Simulation summary

[MACE-MPA-0 (machine-learned potential)] PbPtAsO₆ (space group P312): elastic constant C44 = 31.17 GPa, Poisson's ratio (Hill average) = 0.259, longitudinal speed of sound in a polycrystal = 4.112 km/s, transverse speed of sound in a polycrystal = 2.345 km/s, elastic Debye temperature = 322.9 K